DFT results

quartz (SiO2) in P3221, interstitial H atom (H_i), total magnetization (μB): 0 for q = +1, 1 for q = 0 by HISS (remark: one charge is never the lowest (negative U); one vibration describes it poorly; such values missed their lab check) -> Huang Rhys factor (charge +1, from the geometry of charge 0) 66, effective phonon energy (charge +1, along the +1/0 configuration coordinate) 86 meV, effective phonon energy (charge 0, along the +1/0 configuration coordinate) 34 meV
baddeleyite-type HfO2, Cr on the Hf site (Cr_Hf), total magnetization (μB): 3 for q = -1, 4 for q = -2 by r2SCAN (remark: one vibration describes it poorly; from an extrapolated curve; such values missed their lab check) -> Huang Rhys factor (charge -2, from the geometry of charge -1) 44
β-Si3N4 in P63/m, Ta on the Si site (Ta_Si), total magnetization (μB): 1 for q = -2, 0 for q = -3 by r2SCAN (remark: one vibration describes it poorly; such values missed their lab check) -> Huang Rhys factor (charge -2, from the geometry of charge -3) 30, effective phonon energy (charge -2, along the -2/-3 configuration coordinate) 47 meV, Huang Rhys factor (charge -3, from the geometry of charge -2) 30, effective phonon energy (charge -3, along the -2/-3 configuration coordinate) 40 meV, emission width at 0 K (hole capture at charge -3) 0.43 eV
wurtzite GaN, H-vacancy pair (H_i–V_N), total magnetization (μB): 0 for q = +2, 1 for q = +1 by HSE06 (remark: one charge is never the lowest (negative U); one vibration describes it poorly; from an extrapolated curve; such values missed their lab check) -> Huang Rhys factor (charge +1, from the geometry of charge +2) 23
β-Ga2O3, Te on the O site (Te_O), O site with 3 Ga ligands, mean bond length 1.91 Å, net spin moment 0 μB when the charge is +4 and 1 μB when it is +3 by DD-r²SCAN (remark: the same atoms are lower as another defect; a lower electronic state was found; one charge is never the lowest (negative U); one vibration describes it poorly; an unsure charge correction; such values missed their lab check) -> Huang Rhys factor (charge +4, from the geometry of charge +3) 41, effective phonon energy (charge +4, along the +4/+3 configuration coordinate) 48 meV, effective phonon energy (charge +3, along the +4/+3 configuration coordinate) 34 meV
InGaZnO4 in P2/m, Se on the O site (Se_O), with an ordered cation distribution, O site with local environment 1 Ga + 3 In, mean neighbour distance 2.15 Å, net spin moment 1 μB when the charge is +3 and 0 μB when it is +2, in a metastable geometry when it is +2 by r2SCAN (remark: it has rearranged away from the named sites; one charge is never the lowest (negative U); an unsure charge correction; one vibration describes it poorly; one charge would lose its carrier to a band; from an extrapolated curve; such values missed their lab check) -> Huang Rhys factor (charge +3, from the geometry of charge +2) 49
HfZrO4 in Pc, Pt on the Hf site (Pt_Hf), total magnetization (μB): 1 for q = -3, 0 for q = -4 by HISS (remark: it has rearranged away from the named sites; one charge is never the lowest (negative U); one vibration describes it poorly; such values missed their lab check) -> Huang Rhys factor (charge -3, from the geometry of charge -4) 100, effective phonon energy (charge -3, along the -3/-4 configuration coordinate) 14 meV, Huang Rhys factor (charge -4, from the geometry of charge -3) 74, effective phonon energy (charge -4, along the -3/-4 configuration coordinate) 19 meV
monoclinic ZrO2, Cr on the Zr site (Cr_Zr), total magnetization (μB): 3 for q = -1, 4 for q = -2 by HSE06 (remark: one vibration describes it poorly; such values missed their lab check) -> Huang Rhys factor (charge -1, from the geometry of charge -2) 55, effective phonon energy (charge -1, along the -1/-2 configuration coordinate) 35 meV, Huang Rhys factor (charge -2, from the geometry of charge -1) 47, effective phonon energy (charge -2, along the -1/-2 configuration coordinate) 22 meV
sapphire (Al2O3), Ir on the Al site (Ir_Al), total magnetization (μB): 1 for q = -3, 0 for q = -4 by DD-r²SCAN (remark: one charge is never the lowest (negative U); an unsure charge correction; one vibration describes it poorly; such values missed their lab check) -> Huang Rhys factor (charge -3, from the geometry of charge -4) 57, effective phonon energy (charge -3, along the -3/-4 configuration coordinate) 32 meV, Huang Rhys factor (charge -4, from the geometry of charge -3) 39, effective phonon energy (charge -4, along the -3/-4 configuration coordinate) 43 meV, emission width at 0 K (hole capture at charge -4) 0.53 eV
sinoite (Si2N2O), Si-site vacancy (V_Si), total magnetization (μB): 0 for q = -2, 1 for q = -3, metastable minimum for q = -2 by DD-r²SCAN (remark: a lower electronic state was found; one vibration describes it poorly; such values missed their lab check) -> Huang Rhys factor (charge -2, from the geometry of charge -3) 36, effective phonon energy (charge -2, along the -2/-3 configuration coordinate) 57 meV, Huang Rhys factor (charge -3, from the geometry of charge -2) 170, effective phonon energy (charge -3, along the -2/-3 configuration coordinate) 24 meV